Calculated properties

* Mg8S7Se in P3m1, -1% uniaxial strain along [0001]: r²SCAN directionally averaged hole effective mass (harmonic mean) 0.782 m_0